First-principles data

tetragonal ZnGa2Te4 (zinc gallium telluride) [I-42m] (wavelength: 193) was studied in HSE06 with independent particles, where its α at 193 nm based on the HSE06 electronic structure equals 153.02 per μm and its electronic contribution to the relative permittivity from HSE06 bands at the independent-particle level equals 8.28. cubic magnesium sulfide MgS2 [Pa-3] (wavelength: 193) was studied in HSE06 with independent particles, where its α at 193 nm based on the HSE06 electronic structure equals 25.15 per μm, its electronic contribution to the relative permittivity from HSE06 bands at the independent-particle level equals 5.03 and its Abbe number νd calculated with HSE06 bands equals 21.1. FeCrWO6 [P312] (wavelength: 193) was studied in HSE06 with independent particles, where its α at 193 nm based on the HSE06 electronic structure equals 91.85 per μm and its electronic contribution to the relative permittivity from HSE06 bands at the independent-particle level equals 6.12. Within HSE06 with independent particles, orthorhombic thallium manganese bromide TlMnBr3 [Pnma] (wavelength: 193) is found to have an α at 193 nm based on the HSE06 electronic structure of 109.78 per μm, an electronic contribution to the relative permittivity from HSE06 bands at the independent-particle level of 4.38 and an Abbe number νd calculated with HSE06 bands of 21.4. monoclinic yttrium silver oxide YAgO2 [P2/c] (wavelength: 193) was studied in HSE06 with independent particles, where its α at 193 nm based on the HSE06 electronic structure equals 57.71 per μm, its electronic contribution to the relative permittivity from HSE06 bands at the independent-particle level equals 4.18 and its Abbe number νd calculated with HSE06 bands equals 20.3. orthorhombic manganese palladium oxide MnPdO4 [P21212] (wavelength: 193) was studied in HSE06 with independent particles, where its α at 193 nm based on the HSE06 electronic structure equals 142.80 per μm and its electronic contribution to the relative permittivity from HSE06 bands at the independent-particle level equals 8.35. rhombohedral thallium molybdenum fluoride Tl3MoF6 [R-3] (wavelength: 193) was studied in HSE06 with independent particles, where its α at 193 nm based on the HSE06 electronic structure equals 54.96 per μm, its electronic contribution to the relative permittivity from HSE06 bands at the independent-particle level equals 3.25 and its Abbe number νd calculated with HSE06 bands equals 24.7. triclinic Tl3MoNF5 [P1] (wavelength: 193) was studied in HSE06 with independent particles, where its α at 193 nm based on the HSE06 electronic structure equals 70.74 per μm, its electronic contribution to the relative permittivity from HSE06 bands at the independent-particle level equals 3.71 and its Abbe number νd calculated with HSE06 bands equals 21.3. Within HSE06 with independent particles, MgInMoF6 [Imma] (wavelength: 193) is found to have an α at 193 nm based on the HSE06 electronic structure of 35.91 per μm, an electronic contribution to the relative permittivity from HSE06 bands at the independent-particle level of 2.59 and an Abbe number νd calculated with HSE06 bands of 19.3. rhombohedral MoO3 (molybdenum trioxide) [R3c] (wavelength: 193) was studied in HSE06 with independent particles, where its α at 193 nm based on the HSE06 electronic structure equals 140.44 per μm, its electronic contribution to the relative permittivity from HSE06 bands at the independent-particle level equals 5.18 and its Abbe number νd calculated with HSE06 bands equals 17.1. In experiments on MoO3 (Pnma), the electronic permittivity is 5.31.